Computed values

4H-SiC, vanadium on the Si site neighboring a native C interstitial, 4H polytype, charge +2, Cs symmetry, local vibrational mode: the 3rd highest of 3 found about its light atoms, mostly of atoms other than the defect's C, in a phonon gap
functional: DFT-r2SCAN
remark: its lab check passed, but had no case like this; further local modes may be missing
isotope shift of the harmonic wavenumber (¹³C in place of ¹²C at the defect's C): -1.0 cm-1

2H-MoS2, N on the S site neighboring Se on the S site (N_{S}–Se_{S}), 2H polytype, at the measured lattice, charge 0, C1 symmetry, local vibrational mode: the highest of 4
functional: DFT-r2SCAN
isotope shift of the harmonic wavenumber (¹⁵N in place of ¹⁴N at the defect's N): -17.5 cm-1

BN [F-43m], C on N's site next to a vacancy of N, charge +1, Cs symmetry, local vibrational mode: the only one, mainly a stretch of B-C
functional: DFT-r2SCAN
remark: may lie within the host's longitudinal optical band
isotope shift of the harmonic wavenumber (¹³C in place of ¹²C at the defect's C): -20.6 cm-1
isotope shift of the harmonic wavenumber (¹⁰B in place of ¹¹B at a B 1.49 Å from the defect's C): 26.5 cm-1

CaF2 [Fm-3m], O on F's site next to O on F's site, charge +1, D2h symmetry, local vibrational mode: the 2nd highest of 2
functional: DFT-r2SCAN
remark: may lie within the host's longitudinal optical band
isotope shift of the harmonic wavenumber (¹⁸O in place of ¹⁶O at both of the defect's O): -11.9 cm-1

baddeleyite (ZrO2), C on the O site neighboring Ti on the Zr site (C_{O}–Ti_{Zr}), charge +4, at a 3-fold site of O, C1 symmetry, local vibrational mode: the 2nd highest of 2, mainly a stretch of O-C
functional: DFT-r2SCAN
remark: its lab check passed, but had no case like this; the structure may be metastable in r2SCAN
isotope shift of the harmonic wavenumber (¹³C in place of ¹²C at the defect's C): -32.2 cm-1
isotope shift of the harmonic wavenumber (¹⁸O in place of ¹⁶O at an O 1.30 Å from the defect's C): -24.4 cm-1

wurtzite GaN [P63mc], B on the Ga site neighboring Be in an interstitial position (B_{Ga}–Be_{i}), charge +2, Cs symmetry, local vibrational mode: the 12th highest of 13, shared by the defect's Be and B, in a phonon gap
functional: DFT-r2SCAN
remark: its lab check passed, but had no case like this
isotope shift of the harmonic wavenumber (¹⁰B in place of ¹¹B at the defect's B): 2.9 cm-1

diamond-cubic Ge, substitutional Ga impurity neighboring O in an interstitial position (Ga_{Ge}–O_{i}), at the measured lattice, charge -1, C1 but nearly Cs symmetry, local vibrational mode: the 2nd highest of 2
functional: DFT-r2SCAN
isotope shift of the harmonic wavenumber (¹⁸O in place of ¹⁶O at the defect's O): -15.2 cm-1

zinc-blende InP [F-43m], N on the P site neighboring O on the P site (N_{P}–O_{P}), charge -1, C1 but nearly Cs symmetry, local vibrational mode: the 2nd highest of 5
functional: DFT-r2SCAN
isotope shift of the harmonic wavenumber (¹⁵N in place of ¹⁴N at the defect's N): -14.7 cm-1